Task: estimate the r²SCAN+rVV10 result for RbCdF3 (Pm-3m).
Answer: mean atomic volume 16.9 Å^3/atom

Q: What does r2SCAN give for tetragonal LiOsMoO6 (P4_2nm, No. 102)?
A: The maximum magnetic moment on an individual atom is 1.02 μ_B, the volume magnetization μ0M is 0.00 T and the energy change from FM to the most stable non-FM ordering is -167 meV per magnetic atom.